Computed values

Within GGA-PBEsol, the (110) surface plane of La-Sc-Ni compound LaSc2Ni (space group P4/mmm) (11.4 Å thick film) is found to have a surface energy σ of 1.11 J/m^2.

S_O (site 3 of 3) in brownmillerite C2A (substituted fraction x = 1/20) was studied in r2SCAN+D3(BJ)-ATM, where its substitution energy E_sub equals 3.59 eV.

Within LDA+U, Fe_Ge in cristobalite-type germanium(IV) oxide (space group P41212) (substituted fraction x = 1/8) (remark: doubtful) is found to have a calculated largest eigenvalue gap in the neighborhood of the Fermi level of 1.930 eV. Measurements on undoped GeO2 (rutile, P42/mnm) find an optical gap of 5.35 eV (direct-allowed transition).

Within r2SCAN+rVV10, a sheet of h-BN (space group P63/mmc) (5 layers) is found to have an ionization potential (IP) of 6.09 eV.

The (10-10) surface of Cu2Si (space group P-62m) (4.0 Å film) was studied in HISS, where its calculated band gap equals 0.00 eV.

Within DSH, the indium gallium aluminum phosphide InGa3AlP5 (space group Imm2) is found to have a calculated largest eigenvalue gap in the neighborhood of the Fermi level of 2.261 eV and a calculated E_LUMO − E_HOMO of 2.261 eV.

The (100) surface plane of Ti-V-Mn compound TiV6Mn2 (space group C2/m) (8.8 Å thick film) was studied in r²SCAN, where its surface energy σ equals 3.35 J/m^2.

A neutral As interstitial in In2Al2AsSb3 (space group P1) (32-atom cell) was studied in RS-DDH, where its calculated largest eigenvalue gap in the neighborhood of the Fermi level equals 0.581 eV, its calculated E_LUMO − E_HOMO equals 0.581 eV, its total magnetic moment per cell equals 1 μB and its largest local spin magnetic moment μ_spin equals 0.212 μB.

Ti substituting for Y in Y2ScTe2 (space group P4/mbm) (1 in 12) was studied in PET-MAD-S 1.6 (machine-learned potential), where its substitution energy E_sub equals 1.79 eV.

Within OFR2, the Ti-Ni-Zn-In compound TiNiZnIn (space group F-43m) (remark: doubtful: it includes the strain energy of another functional's geometry) is found to have an enthalpy of formation of -0.22 eV/atom.

Fe5Pt2PdNi2 (space group Pmmm) was studied in GGA-PBEsol, where its volume per atom equals 12.4 Å³/atom.

Within HISS, a (101) film of SrNi4Sn2 (about 8 Å thick) is found to have a D(E) averaged from about 0.2 eV below to about 0.2 eV above E_F of 0.362 states/eV per atom.

the cesium potassium platinum oxide CsKPt2O4 (space group Amm2) was studied in r²SCAN, where its cell parameter a equals 6.064 Å, its lattice constant b equals 5.048 Å, its c equals 11.91 Å, its ρ equals 5.705 g/cm3, its nearest-neighbor distance averaged over all atoms equals 2.182 Å and its shortest nearest-neighbor distance equals 1.952 Å.

Cd_Ga (site 4 of 6) in a sheet of Ga3S2Se (substituted fraction x = 1/18) was studied in GGA-PBEsol, where its total magnetic moment per cell equals 1 μB and its largest local spin magnetic moment μ_spin equals 0.107 μB.

Within r²SCAN, neutral Vac_Mo (site 2 of 4) in W-Mo compound W5Mo7 (space group P2/m) (supercell size: 24 atoms) is found to have an average displacement of first-nearest-neighbor atoms away from the defect site of -0.018 Å and a maximum change in position of a host atom of 0.039 Å.

The (100) surface of ZrZn2Sb (space group I-4m2) (6.0 Å film) was studied in GGA-PBEsol, where its surface energy σ equals 1.38 J/m^2.

Within LDA, AsHLi2Sr (space group Cmcm) (remark: doubtful: it includes the strain energy of another functional's geometry) is found to have an enthalpy of formation of -0.85 eV/atom.

Within LDA, the (100) surface plane of barium cobalt gold phosphide BaCoAuP (space group P4/nmm) (5.7 Å thick film) (remark: doubtful: it includes the strain energy of another functional's geometry) is found to have a surface energy σ of 1.30 J/m^2.

Within HSE06, the (110) surface plane of magnesium scandium manganese sulfide Mg2Sc2MnS6 (space group C2/m) (10.4 Å thick film) is found to have a magnetization M of 0.45 μB per atom.

Within r²SCAN, Pt7ZnSi2 (space group I4/mmm) is found to have a cell parameter a of 3.959 Å, a c of 19.41 Å, a ρ of 16.23 g/cm3, a nearest-neighbor distance averaged over all atoms of 2.506 Å and a shortest nearest-neighbor distance of 2.420 Å.

the calcium palladium antimonide Ca2Pd3Sb (space group P63/mmc) was studied in PET-OMat-S (machine-learned potential), where its compression modulus equals 80 GPa.

Within LAK, neutral Vac_Ti in TiS2 (titanium disulphide) (space group I4/m) (S-rich environment, 36 atoms per supercell) (remark: doubtful: it includes the strain energy of another functional's geometry) is found to have an E_form of 2.10 eV.

CeHRuSi (space group P4/nmm) was studied in GGA-PBEsol, where its magnetization M equals 0.11 μB per atom.

Neutral Vac_Sb (next to 6 In and 2 Sb) in AsIn6Sb5 (space group Amm2) (supercell size: 24 atoms) was studied in GGA-PBEsol, where its D(E) averaged from about 0.4 eV below to about 0.4 eV above E_F equals 0.408 states/eV per atom.

Within GGA-PBEsol, the barium calcium lead selenide Ba2CaPbSe4 (space group P2/m) is found to have an enthalpy of formation of -1.65 eV/atom.

The (010) surface of BaSiTe3 (space group P-1) (7.7 Å film) was studied in HSE06, where its nearest-neighbor distance averaged over all atoms equals 2.678 Å, its vertical distance between the film's topmost and bottommost nuclei equals 6.836 Å and its shortest nearest-neighbor distance equals 2.418 Å.

MgCu5 (space group C2/m) was studied in GGA-PBEsol, where its enthalpy of formation equals -0.02 eV/atom.

the La-Pt-Al-Sn compound La7Pt28Al19Sn2 (space group P-1) (middle one of the dopant pairs) was studied in r2SCAN-L, where its D(E) averaged from about 0.4 eV below to about 0.4 eV above E_F equals 0.304 states/eV per atom.

Neutral Vac_Fe in Fe-Pd-Al compound FePd6Al (space group P4/mmm) (32-atom supercell, referenced to the pure elements) was studied in GGA-PBEsol, where its E_form equals 1.67 eV.

Within HSE06, Zn_Si in titanium silicide Ti2Si (space group I4/mcm) (substituted fraction x = 1/8) is found to have a D(E) averaged from about 0.4 eV below to about 0.4 eV above E_F of 0.459 states/eV per atom.

Within vdW-DF2, ClO3ScSr2 (space group P4/nmm) is found to have a calculated E_g^dir of 4.265 eV.

Within rVV10, Pt2SSe5Ta (space group P3m1) is found to have a D(E) averaged from about 0.4 eV below to about 0.4 eV above E_F of 0.311 states/eV per atom.